We ran r2SCAN+rVV10 on La6GeSb5 (C2/m, monoclinic) and found that its closest La–Ge contact distance is 3.16 Å and its closest La–Sb contact distance is 3.24 Å. When In5PtCa3 (P-62m, hexagonal) is calculated with DFT-r2SCAN, the closest Pt–In contact distance is 2.82 Å, the nearest-neighbour In–In distance is 3.08 Å and the closest Ca–Pt contact distance is 3.10 Å. When Os4Y5Ge10 (P4/mbm, tetragonal) is calculated with DFT-r2SCAN, the closest Os–Ge contact distance is 2.44 Å and the closest Y–Ge contact distance is 2.90 Å. We ran DFT-r2SCAN on Ga4Mg7Ca3 (C2/m, monoclinic) and found that its closest Mg–Ga contact distance is 2.78 Å and its closest Ca–Ga contact distance is 3.15 Å. When Mg4Zr5 (I4/mmm) is calculated with DFT-r2SCAN, the nearest-neighbour Zr–Zr distance is 3.09 Å and the nearest-neighbour Mg–Mg distance is 3.12 Å. We ran r2SCAN+U on Np3Fr4Si4O17 (C2/m, monoclinic) and found that its closest Si–O contact distance is 1.62 Å, its closest Np–O contact distance is 2.00 Å and its closest Fr–O contact distance is 3.01 Å. When Ag2CaBaSb2 (P-3m1, trigonal) is calculated with r2SCAN+rVV10, the closest Ag–Sb contact distance is 2.77 Å, the closest Ca–Ag contact distance is 3.24 Å and the closest Ba–Sb contact distance is 3.57 Å. When C26H24MnN6O2S2 (P-1, triclinic) is calculated with r2SCAN+rVV10, the closest H–C contact distance is 1.08 Å, the closest N–C contact distance is 1.18 Å, the closest C–O contact distance is 1.22 Å, the nearest-neighbour C–C distance is 1.37 Å, the closest C–S contact distance is 1.62 Å and the closest N–Mn contact distance is 2.14 Å. When Pt2Pd2W (C2/m, monoclinic) is calculated with DFT-r2SCAN, the nearest-neighbour Pd–Pd distance is 2.71 Å and the closest W–Pt contact distance is 2.71 Å. When CuMn(SeO4)2 (C2/m) is calculated with r2SCAN+U, the closest Se–O contact distance is 1.61 Å, the closest Cu–O contact distance is 1.89 Å and the closest Mn–O contact distance is 2.18 Å. When In3CuTi12 (P4/mmm, tetragonal) is calculated with DFT-r2SCAN, the closest Ti–Cu contact distance is 2.77 Å, the nearest-neighbour Ti–Ti distance is 2.77 Å and the closest Ti–In contact distance is 2.95 Å. We ran r2SCAN+rVV10 on AlHg2KSe4 (I222, orthorhombic) and found that its closest Al–Se contact distance is 2.40 Å, its closest Hg–Se contact distance is 2.49 Å and its closest K–Se contact distance is 3.48 Å. When Al5IrCr (P4/mmm, tetragonal) is calculated with DFT-r2SCAN, the closest Ir–Al contact distance is 2.50 Å, the nearest-neighbour Al–Al distance is 2.73 Å and the closest Cr–Al contact distance is 2.77 Å. We ran DFT-r2SCAN on Sr2CuP2O8 (C2/m, monoclinic) and found that its closest P–O contact distance is 1.51 Å, its closest Cu–O contact distance is 1.93 Å and its closest Sr–O contact distance is 2.47 Å. We ran DFT-r2SCAN on Sn4CoSc (I4/mcm, tetragonal) and found that its closest Co–Sn contact distance is 2.73 Å and its closest Sc–Sn contact distance is 3.03 Å. We ran r2SCAN+rVV10 on Pa2CeCs2Se6 (C2/m, monoclinic) and found that its closest Pa–Se contact distance is 2.90 Å, its closest Ce–Se contact distance is 2.99 Å and its closest Cs–Se contact distance is 3.60 Å.